Simulation summary

When tellurium (Pm-3m) ([100], [001] shear strain component = +3.38%) is calculated with PET-OMat-S (machine-learned potential), the elastic strain energy is 1.196 meV atom⁻¹ and the shear stress component is 0.382 GPa.
When a freestanding sheet of Hf2TiSnS8 (uniaxial ΔL/L_0 = +0.5% along the in-plane direction orthogonal to a shortest lattice vector) is calculated with HSEsol, the calculated E_g^dir is 1.734 eV.